DFT results

We ran HSE06 hybrid DFT on V_O defect in the interface region of a-Al₂O₃ on a-SiO₂ (at a depth of 4.4 Å in amorphous Al₂O₃ from interface 1, 3-fold coordinated by Al) (remark: one site in one model; a metastable level; includes a wider rearrangement of the stack; not converged with the cell's size; a lower structure may be missing; this method missed its lab check; includes rebonding) and found that its vertical level above valence band of amorphous Al2O3 (charge +1 to +2) is 1.82 eV, its relaxation energy after the vertical transition (charge +1 to +2) is 1.92 eV and its mass-weighted displacement ΔQ between the charge states (+2/+1) is 14.2 amu^½ Å.